DFT results

Formula; Symmetry; Case; Method; Remark; Mean phonon-defect scattering rate from the force-constant change alone (2 THz) [ns⁻¹]; Mean phonon-defect scattering rate from the force-constant change alone (3 THz) [ns⁻¹]; Mean phonon-defect scattering rate from the force-constant change alone (4 THz) [ns⁻¹]; Mean phonon-defect scattering rate from the force-constant change alone (6 THz) [ns⁻¹]; Mean phonon-defect scattering rate from the force-constant change alone (8 THz) [ns⁻¹]; Mean phonon-defect scattering rate from the force-constant change alone (12 THz) [ns⁻¹]
3C-SiC; F-43m; Fe on C's site, charge +2, 2 unpaired electrons, Fe relaxed off the site, like an interstitial beside a vacancy, no free-carrier scattering, 1e20 defects/cm³; HSE06 (partly with r²SCAN force constants) + T-matrix and Boltzmann transport; "the same calculation in r2SCAN missed its lab check on dopants that give free carriers; the defect's scattering is probably a little low; leaves out scattering by the defect's spin or reorientation; from a small supercell, whose images affect the defect strongly"; 0.24; 1.4; 5.8; 110; 180; 120